First-principles data

TiAl2, thin film exposing the (010) face, ca. 12 Å thick, outermost aluminum exchanged for cobalt by DFT (PBE) => DOS within ~0.2 eV of EF 0.976 states/eV per atom, spin polarization near the Fermi level -10.09 %
B1 GeC(001) slab, 15.2 Å thick by r2SCAN meta-GGA => DOS within ~0.2 eV of EF 0.378 states/eV per atom
CaMnO3(100) slab (Pnma, No. 62), 5.3 Å thick by DFT-LDA (remark: not the ground state) => E_surf 1.43 J/m²
Nb3S4 (P63/m, No. 176) by r2SCAN meta-GGA => unit-cell edge length a 9.627 Å, c-axis lattice parameter 3.398 Å, density 4.956 g/cm3, nearest-neighbor distance averaged over all atoms 2.479 Å, closest atom–atom distance 2.459 Å [experiment: a = 9.581, c = 3.375 Å (hexagonal)]
ordered Ga0.5Al0.5As, thin film exposing the (11-20) face, slab thickness ca. 10 Å, Miller indices {110} in the underlying cubic lattice, Sb substitution at the outermost As positions by DFT (PBE) => conduction band minimum below the vacuum level 4.21 eV
ZrN(10-10) slab (P63/mmc, No. 194), 11.0 Å thick by PET-OMAD-S (machine-learned potential) => E_surf 2.14 J/m²
Co3NiSi4 (P21), (001) surface, 8.9 Å film by r2SCAN meta-GGA => work function 4.73 eV
Cd2SeTe (Pmn21), (100) surface, 8.9 Å film by DFT (PBEsol) => ionisation energy 5.60 eV
L10 FePd, neutral Fe vacancy (V_Fe), (001) biaxial strain ε = +1.2%, 32-atom cell, Fe-rich limit by SevenNet-l3i5 (machine-learned potential) => ΔEf 1.08 eV
ordered AlP0.5As0.5 (P3m1, No. 156), neutral Al vacancy (V_Al) (site 5 of 6), supercell of 48 atoms by DFT-LDA (remark: doubtful: the moment doesn't fit the electron count, so bands are partly filled on this k-mesh) => net μ_spin per cell 1.222 μ_B, maximum spin magnetic moment on a single atom 0.128 μ_B
Al13Os4 (P-1, No. 2), neutral Al vacancy (V_Al) (site 2 of 7), supercell of 34 atoms by DFT (PBE) => DOS within ~0.4 eV of EF 0.292 states/eV per atom
NaAgP4Bi2Se12 (P1) by DFT (PBE) => Ag–neighbour distance averaged over the 6 closest atoms 3.022 Å
TiAl(110) slab (Pmmm, No. 47), 4.7 Å thick by DFT (PBEsol) => E_surf 1.55 J/m²
wurtzite HgTe(10-10) slab (P63mc, No. 186), 8.0 Å thick by PET-MAD-S 1.6 (machine-learned potential) => E_surf 0.16 J/m²
Rb2CaH4(001) slab (I4/mmm, No. 139), 14.6 Å thick by DFT-LDA => ionisation energy 4.28 eV
Hf3S5Te (Cm, No. 8), ultrathin sheet, 1-layer slab by PBE+D3(BJ) => work function 4.93 eV
Y2TaSbO8 (P2) by PW91 => volume per atom 12.7 Å³ per atom
SrNi2As2 (I4/mmm, No. 139) by DFT (PBE) => DOS within ~0.2 eV of EF 0.638 states/eV per atom
CoNiPtSi6 (Imm2) by DFT (PBEsol) => heat of formation -0.53 eV per atom
ordered Ta0.5Nb0.5Ru(110) slab (P4/mmm, No. 123), 4.3 Å thick by rVV10 => DOS within ~0.2 eV of EF 1.022 states/eV per atom
Ta3Co2WMo3 (R3, No. 146) by EAM (force field) => bulk elastic modulus 189 GPa
Ba3CaRu2O9 (P63/mmc), neutral Ru vacancy, 30-atom cell, from the pure elements by DFT (PBEsol) (remark: doubtful: the cell isn't fully relaxed) => ΔEf 7.72 eV
CdHgSTe (P2, No. 3), substitutional Bi on the Te site (Bi_Te) (next to 2 Cd and 2 Hg), substituted fraction x = 1/6 by DFT (PBE) => energy of substitution 1.09 eV
WGeSi (Cm, No. 8), substitutional Sb on the Ge site (Sb_Ge) (site 3 of 5), 6.67% Sb doping by DFT (PBE) => DOS within ~0.4 eV of EF 0.217 states/eV per atom